Simulation summary

| formula | space group | method | remark | magnetic moment [μ_B/atom] |
|---|---|---|---|---|
| TaNi2Se2 | Pnma | r2SCAN+rVV10 | - | 0.0 |
| alpha-Si$_{4}$Zr$_{5}$ | - | r²SCAN | - | 0.0 |
| CeNi2GeN | Cmcm | r²SCAN | - | 0.0 |
| triclinic O$_{16}$PtZr$_{7}$ | #1 | r²SCAN | - | 0.1 |
| CsTaI6 | C2/c | r2SCAN+rVV10 | - | 0.0 |
| hexagonal Si$_{3}$Th$_{2}$ | #191 | r²SCAN | - | 0.0 |
| triclinic BaBi$_{3}$Fe$_{3}$O$_{12}$Ti | #1 | r²SCAN | the magnetic order is undecided | 0.2 |
| monoclinic GaSc$_{2}$Te | #12 | r²SCAN | - | 0.0 |